DFT results

hybrid DFT (HSE06) run on near-interfacial Si DB (three back bonds to C) with added F in a stack of SiO₂ on (112̄0)-face 4H-SiC, 0.8 Å into the 4H-SiC from interface 1 (remark: one site in one model; shallow levels aren't counted; a lower structure may be missing) finished: stable charge state at the VBM of 4H-SiC = 2 e, stable charge q for a Fermi energy at the 4H-SiC conduction-band edge = 0.00 e